{"compound": "CsCl-type ScIr (110)", "system": "9.0 Å film", "method": "rVV10", "remark": "doubtful", "work function [eV]": 4.5}
{"compound": "HfVGa", "system": "(100) slab, about 9 Å thick (on the ordered crystal's own axes), with In for the outermost Ga", "method": "r²SCAN", "work function [eV]": 4.1}
{"compound": "orthorhombic Hf2Zn2Ga (100)", "space_group": "Cmmm", "system": "10.5 Å film", "method": "HSE06", "work function [eV]": 4.4}
{"compound": "tetragonal BaAl2Ge2 (100)", "space_group": "I4/mmm", "system": "4.3 Å film", "method": "GGA-PBEsol", "work function [eV]": 3.8}
{"compound": "Au2BrI", "system": "substitutional zinc impurity at the gold site (Zn_Au) in a sheet, 25% Zn", "method": "rMGGAC", "remark": "doubtful", "work function [eV]": 4.7}
{"compound": "Y2CoAl4Ge2", "system": "(001) film, about 10 Å thick (on the ordered crystal's own axes), with Sc for the outermost Y", "method": "GGA-PBEsol", "work function [eV]": 3.4}
{"compound": "Pt6Ni2Al", "system": "(001) film, about 8 Å thick (on the ordered crystal's own axes), with Pd for the outermost Pt", "method": "PBEsol+SOC", "work function [eV]": 4.8}
{"compound": "Sr2Pd", "system": "(001) film, about 10 Å thick, with La for the outermost Sr", "method": "GGA-PBEsol", "work function [eV]": 2.5}
{"compound": "tetragonal TaGa2Al (100)", "space_group": "I4/mmm", "system": "3.8 Å film", "method": "optB88-vdW", "work function [eV]": 4.4}
{"compound": "CoPtNiSi3", "space_group": "R3m", "system": "(11-20) surface, 5.6 Å film", "method": "GGA-PBEsol", "remark": "doubtful: the cells may differ in a second way, such as a distortion that only some of them made, so their differences needn't come from the stated change", "work function [eV]": 5.0}
{"compound": "CsMgInAs2", "space_group": "C2/m", "system": "(010) surface, 6.6 Å film", "method": "MS0", "work function [eV]": 3.7}
{"compound": "orthorhombic ScMoB2 (010)", "space_group": "Amm2", "system": "9.7 Å film", "method": "HSE06", "work function [eV]": 3.6}
{"compound": "tetragonal HfNi2B2 (100)", "space_group": "I4/mmm", "system": "10.2 Å film", "method": "HSE06", "work function [eV]": 4.3}
{"compound": "tetragonal SrRuGa (101)", "space_group": "P4/nmm", "system": "3.8 Å film", "method": "r²SCAN", "work function [eV]": 2.9}
{"compound": "cubic VIrCuGa (110)", "space_group": "F-43m", "system": "18.9 Å film", "method": "optB88-vdW", "work function [eV]": 5.0}
{"compound": "Au4Ag5In", "system": "(100) slab, about 7 Å thick (on the ordered crystal's own axes)", "method": "TM", "work function [eV]": 4.3}
{"compound": "Nb2S", "space_group": "C2/m", "system": "(100) surface, 13.6 Å film", "method": "r2SCAN+SOC", "work function [eV]": 4.0}
{"compound": "tetragonal HfCu4Zn4 (100)", "space_group": "I4/mmm", "system": "16.8 Å film", "method": "GGA-PBEsol", "work function [eV]": 4.7}
{"compound": "Fe2Co", "space_group": "I4/mmm", "system": "(110) surface, 9.9 Å film", "method": "r²SCAN", "work function [eV]": 4.9}
{"compound": "orthorhombic Y2Rh2In (010)", "space_group": "Immm", "system": "8.7 Å film", "method": "HSE06", "work function [eV]": 3.6}
{"compound": "Co3PtNi2", "system": "(100) slab, about 11 Å thick (on the ordered crystal's own axes)", "method": "r²SCAN", "work function [eV]": 4.4}
{"compound": "Rh2Ni", "space_group": "Pmmn", "system": "(010) surface, 9.2 Å film", "method": "GGA-PBEsol", "work function [eV]": 5.2}
{"compound": "hexagonal Co2Pd (10-10)", "space_group": "P-62m", "system": "11.7 Å film", "method": "r²SCAN", "work function [eV]": 4.5}
{"compound": "cubic HfCu2In (110)", "space_group": "Fm-3m", "system": "6.7 Å film", "method": "r2SCAN+SOC", "work function [eV]": 4.6}
{"compound": "cubic Mn2IrAl (110)", "space_group": "F-43m", "system": "4.1 Å film", "method": "r2SCAN+rVV10", "work function [eV]": 4.3}
{"compound": "YPd2ZnGa2", "space_group": "P-3m1", "system": "(10-10) surface, 11.0 Å film", "method": "GGA-PBEsol", "work function [eV]": 4.5}
{"compound": "ZrTiSe2Te2", "system": "neutral Se vacancy in a sheet, 36-atom cell", "method": "r²SCAN", "work function [eV]": 4.9}
{"compound": "orthorhombic TaAu5 (010)", "space_group": "Amm2", "system": "7.0 Å film", "method": "GGA-PBEsol", "work function [eV]": 4.9}
{"compound": "Ti2Nb5Mo", "space_group": "I4/mmm", "system": "(100) surface, 9.1 Å film", "method": "SOGGA", "work function [eV]": 4.5}
{"compound": "hexagonal HfNbCSn (10-10)", "space_group": "P6_3mc", "system": "8.4 Å film", "method": "HSE06", "work function [eV]": 3.8}
{"compound": "B2 PtAl (110)", "space_group": "Pm-3m", "system": "8.6 Å film", "method": "GGA-PBEsol", "work function [eV]": 4.8}
{"compound": "tetragonal SnTe3 (100)", "space_group": "P4/nmm", "system": "11.0 Å film", "method": "PBEsol+D3", "work function [eV]": 4.3}